With r2SCAN-D4/SMD//B3LYP-D4 with 12 explicit outer waters, we obtain for the formation of [La(H₂PO₄)(H₂O)₈]²⁺ from [La(H₂O)₉]³⁺ and H₂PO₄⁻ in aqueous solution with release of H₂O (ligand, in any protonation state: phosphate) (remark: the same calculation in ωB97M-V/SMD missed its lab check; the method's mean absolute error on like measurements is 1.9 log units) a base-10 logarithm of the binding constant K at 25 °C of 1.2.
Calculations on the dissociation of adsorbed CH₃CH₂OH into adsorbed CH₃CHOH and H on Cl-precovered Rh(111) (6.0 Cl atoms per nm²) (simulation cell of 1.01 nm² in the surface plane) with harmonic transition-state theory on RPBE//rev-vdW-DF2 (remark: any barrier to entering the layer is left out) yield a decadic logarithm of the reactive sticking coefficient at 300 °C in the absence of blocking by the layer of -13.8.
With transition-state theory on ωB97M(2)//ωB97M-V with Lindemann falloff, we obtain for the gas-phase reaction Ru(CH2CHCH2)2(cod) → RuH(CH2CHCH2)(cod) + CH2CCH2 (cod: 1,5-cyclooctadiene) (remark: the same calculation in ωB97M-V missed its lab check on main-group rates; the saddle lies below the separated products; a bond opens before this saddle, over an unknown barrier) a log10 of the upper limit to the rate constant in s⁻¹ at 300 °C in 100 Pa of N₂ of -3.0.
With LAK on r2SCAN geometries, we obtain for an O atom (bonded to 1 In, 1 Ga and 2 Zn; 3.98 Å from the defect) at interstitial H (charge -1; as a hydroxyl; nearest metals Ga at 2.6 Å, Zn at 2.6 Å, Ga at 2.7 Å, Zn at 2.7 Å and In at 3.0 Å) in a-InGaZnO₄ model prepared by cooling at 270 K/ps (remark: such values missed their lab check; a learned potential made the glass; it may ionize in a larger cell; metals trap two of the electrons, and in HSE06 such forms are almost never as stable as charge +1; includes a lasting rearrangement of the glass) a ¹⁷O quadrupole coupling C_Q (eQV_zz/h) of -3.00 MHz.
With DFT-r2SCAN, we obtain for polar orthorhombic (Pca21) ZrO2 with In on 12.5% of the cation sites and compensating vacancies on 3.12% of the O sites (stress-free, one quasi-random Zr28In4O62 cell) (remark: not checked against measurements) a direction-averaged optical permittivity of 4.91.
Calculations on the gas-phase reaction Al(CH3)BrCl → AlBr + CH3Cl with RPBE//PBE0-D3(BJ) (remark: not checked against measurements) yield a ΔH_rxn at 298 K of 258.6 kJ mol⁻¹.
Calculations on vacancy-compensated Nd-doped Pca2₁ Hf₀.₅Zr₀.₅O₂, Nd on 18.8% of cation sites and vacancies on 4.69% of O sites (stress-free, one Hf₁₃Zr₁₃Nd₆O₆₁ SQS, monodomain, 1 = long axis, 3 = polarization direction with fluorite as the nonpolar reference) with DFT-r2SCAN (remark: not checked against measurements; the polar phase is strongly distorted) yield a C11 of 314 GPa, a C22 of 365 GPa, a C33 of 362 GPa, a C23 of 122 GPa, a C13 of 101 GPa and a C12 of 118 GPa.
Calculations on polar o-phase Hf₀.₅Zr₀.₅O₂ (Pca2_1) doped with Al on 6.25% of cation sites, with 1.56% of the O sites vacant for charge compensation and a further 3.12% vacant uncompensated (stress-free, one Hf₁₅Zr₁₅Al₂O₆₁ SQS, monodomain, 1 = long axis, 3 = polarization direction with fluorite as the nonpolar reference) with DFT-r2SCAN (remark: not checked against measurements) yield a C11 of 320 GPa, a C22 of 374 GPa, a C33 of 362 GPa, a C23 of 123 GPa, a C13 of 90 GPa and a C12 of 124 GPa.
With RPBE on rescaled r2SCAN geometries, we obtain for boron trapped by the aluminum vacancy in AlTi₂C [P6₃/mmc, No. 194] (relative to the vacancy-free host, B adjacent to 4 Al and 4 Ti, B₂H₆ as B source and H₂ as by-product, pure Al as reservoir for the removed Al) (remark: not checked against measurements) a solution energy without ZPE correction of 2.49 eV and an E_sol incl. r2SCAN ZPE of 2.10 eV.
With transition-state theory on HSE06-D3(BJ)//r2SCAN+rVV10 (no better than guessing on published processes), we obtain for the initial uptake of dicarbonyl(methylcyclopentadienyl)(nitrosyl)molybdenum with no inhibitor on amorphous Si₃N₄ with 4.3 NH₂ and 4.3 NH per 100 Å² versus amorphous SiO₂ with 4.1 OH per 100 Å² (10 Pa precursor partial pressure) (remark: r2SCAN+rVV10 missed its lab check on sticking probabilities; first steps on ideal surfaces, not a film's selectivity; one patch of a glass that a learned potential made; the slab has a lower form; this approach missed its lab check on selectivity) a log10 of the Si₃N₄/SiO₂ uptake rate ratio at 150 °C of 2.6, a log10 of the Si₃N₄/SiO₂ uptake rate ratio at 250 °C of 2.0 and a log10 of the Si₃N₄/SiO₂ uptake rate ratio at 350 °C of 1.6.
With CCSD(T)//ωB97X-D3(BJ), we obtain for the gas-phase dissociative electron attachment e⁻ + SbH2Ph → SbHPh⁻ + H (remark: not checked against measurements) an Eth (thermochemical, 0 K) of 1.24 eV.
With ωB97M-V//ωB97X-D3(BJ), we obtain for the gas-phase dissociation AsH2(NEt2) → AsH2 + NEt2 (remark: not checked against measurements) a BDE(0 K) of 2.18 eV.
With transition-state theory on optB88-vdW//r2SCAN+rVV10, we obtain for the reaction C2H3O2* + H2O → AcOH + OH* at a full inhibitor layer of acetic acid (bound by AcOH + OH* → C2H3O2* + H2O; 3.9 per nm²) on OH-terminated amorphous Ta₂O₅ (4.7 OH nm⁻²) (10 Pa gas pressure, 1.27 nm² cell) (remark: r2SCAN+rVV10 missed its lab check on layers' densities and losses; includes a rearrangement of the surface; one patch of a glass that a learned potential made; the loss may only thin the layer; the reference surface relaxed to a lower form; the slab has a lower form) a log10(r_net / s⁻¹) per site at 150 °C, competing reactions neglected of -1.4, a log10(r_net / s⁻¹) per site at 250 °C, competing reactions neglected of -0.1, a log10(r_net / s⁻¹) per site at 350 °C, competing reactions neglected of 0.7 and a log10(r_net / s⁻¹) per site at 450 °C, competing reactions neglected of 1.3.
Calculations on the point defect Si_In in bixbyite In₂O₃ (In position of site symmetry S₆, defect charge +1, defect density 1E20/cm³, electron-phonon scattering not included) with HSE06 (partly with r2SCAN force constants) + T-matrix and Boltzmann transport (remark: the same calculation in r2SCAN missed its lab check on dopants that give free carriers; the defect's scattering is probably a little low) yield a κL (300 K, boundary MFP 20 nm) of 3.53 W/(m·K), a κL (300 K, boundary MFP 100 nm) of 5.76 W/(m·K) and a κL (300 K, boundary MFP 1000 nm) of 9.53 W/(m·K).
With DFT-r2SCAN, we obtain for polar orthorhombic ZrO₂ containing Ge on 3.12% of cation sites and uncompensated V_O on 1.56% of O sites (stress-free, one Zr₃₁GeO₆₃ SQS, monodomain, 1 = long axis, 3 = polarization direction with fluorite as the nonpolar reference) (remark: not checked against measurements) a C11 of 335 GPa, a C22 of 358 GPa, a C33 of 352 GPa, a C23 of 114 GPa, a C13 of 92 GPa and a C12 of 124 GPa.
With DFT-r2SCAN, we obtain for a Ga atom (neighbours O at 1.83, 1.83 and 1.86 Å; nearest metal Ga at 3.09 Å; 1.72 Å from the defect) at an O vacancy (charge +1; the missing O was bonded to 1 In and 2 Ga; nearest metals Ga at 1.7 Å, In at 1.9 Å, Ga at 2.6 Å, Ga at 3.3 Å and In at 3.4 Å) in amorphous In-Ga mixed oxide with a molar In-to-Ga ratio of 1:1 (remark: not checked against measurements; a learned potential made the glass; this method's Ga and In couplings were 30 to 70% too small in two measured radicals; the isotropic part lacks core polarization; this form is never the stable one in HSE06) a ⁶⁹Ga Fermi-contact hyperfine constant of 801 MHz, a gallium-69 principal hyperfine value of least magnitude of 747 MHz, an intermediate-magnitude principal value of the ⁶⁹Ga hyperfine tensor of 749 MHz and a largest-magnitude ⁶⁹Ga A-tensor principal component of 906 MHz.
With transition-state theory on RPBE with r2SCAN+rVV10's prefactor, we obtain for a single Cu adatom at an A step (with a square microfacet), with Si in every second site of its edge, of Cu(111) (remark: the same calculation in r2SCAN+rVV10 missed its lab check on barriers; the added element's arrangement is assumed; the prefactor is assumed, and may be tenfold off; only a scale, as the barrier is under 3 kT) a per-path rate constant for interlayer exchange down the step at 400 °C of 1e+11 s⁻¹.
With rev-vdW-DF2, we obtain for crystalline Ti(C₅H₅)₂Cl₂ (molecular crystal, space group P1̄, Z = 4 in the primitive cell, hypothetical structure based on the Zr analogue) a mean bond length ⟨d(Ti–Cl)⟩ of 2.367 Å, a mean bond length ⟨d(Ti–C)⟩ of 2.391 Å, a min. intermol. Cl-H dist. of 2.57 Å, a closest intermolecular C···C contact of 3.22 Å and a closest intermolecular H···H contact of 2.10 Å.
Calculations on wurtzite AlN with Dy on 4.17% of the cation sites (stress-free, one quasi-random Al46Dy2N48 cell) with r2SCAN+rVV10 yield a mean net Bader charge of Al of 2.50 e, a mean net Bader charge of Dy of 1.87 e and a mean net Bader charge of N of -2.47 e.
With transition-state theory on r2SCAN+rVV10 (no better than guessing on published processes), we obtain for the initial uptake of MoO2Cl2 after the inhibitor acetylacetone (enol) (100 Pa; a layer with a one-molecule gap in each cell wherever it stays) on bare Pt(111) vs. a-HfO₂ (6.7 OH/nm²) (10 Pa precursor partial pressure) (remark: this method missed its lab check on sticking probabilities; first steps on ideal surfaces, not a film's selectivity; one patch of a glass that a learned potential made; this approach missed its lab check on selectivity; uptake on HfO2 is rough; uptake on Pt(111) may be too low) a log10 of the uptake rate ratio of Pt(111) to HfO₂ at 250 °C of 0.0.
Calculations on the reaction Mo(C6H6)2 → Mo(C6H6)* + C6H6 on OH-terminated amorphous HfO₂ (6.7 OH nm⁻²) (lateral cell area: 1.19 nm²) with HSE06-D3(BJ)//r2SCAN+rVV10 (remark: r2SCAN+rVV10 missed its lab check on barriers; a lower path may exist; a structure isn't fully relaxed; one patch of a glass that a learned potential made; the saddle covers only part of the step; the saddle may be that of another motion) yield a TS energy relative to separated reactants of 0.45 eV.
With transition-state theory on optB88-vdW//r2SCAN+rVV10, we obtain for the reaction O-H* + Hf(NMe2)4 → O-Hf(NMe2)3* + HNMe2 (Hf(NMe2)4 = tetrakis(dimethylamido)hafnium) at a full inhibitor layer of aniline (bound by aniline + OH* → C6H6N* + H2O; 2.7 per nm²) on amorphous TiO2 with 4.1 OH per nm² (1.46 nm² cell, gas at 10 Pa) (remark: not checked against measurements; a surface atom is drawn up, over an unknown barrier; one patch of a glass that a learned potential made; with estimated vibrations) a log10 of the reverse rate constant in s⁻¹ at 250 °C of 4.9, an Arrhenius-form activation energy for release of the gaseous product from the surface at 250 °C of 1.42 eV and a 250 °C desorption rate constant of the gaseous product, as log10(k/s⁻¹) of 4.3.
Calculations on an O atom (neighbours Ga at 1.84 Å (which has 4 O), Zn at 1.94 Å (4 O), In at 2.13 Å (6 O)) in amorphous In-Ga-Zn oxide (In:Ga:Zn = 3:1:2) (defect-free, quenched sample 2, 1 eV broadening, energy scale calibrated to ZnO's measured peak) with r2SCAN with half a core hole (remark: such values missed their lab check; a learned potential made the glass) yield an oxygen K-edge XAS onset (0.25 Mb cross-section threshold) of 532.18 eV, a centroid energy of the O K-edge absorption spectrum between 528 and 548 eV of 538.75 eV, a X-ray absorption peak energy Ep (O K edge, 1st of 3 peaks) of 534.7 eV, an E_peak (O K-edge XAS, 2nd of 3 peaks) of 537.0 eV and an O K-edge XAS peak energy E_peak (3rd of 3) of 540.7 eV.
Calculations on WOCl₄ on the hydroxylated (1̄11) facet of monoclinic-phase ZrO₂ bearing 4.5 bridging OH nm⁻² (intact molecule, surface coverage 0.75 nm^-2) with r2SCAN+rVV10 (remark: a bond of the surface opens) yield an adsorption-induced deformation energy of the surface of 2.05 eV, a molecular deformation energy on adsorption of 3.65 eV, an interaction energy between the distorted adsorbate and distorted surface of -8.28 eV, a non-local van der Waals contribution to the adsorption energy of -0.62 eV, a ZPE change on adsorption of 0.03 eV and a highest harmonic vibrational frequency of the adsorbate of 983 cm⁻¹.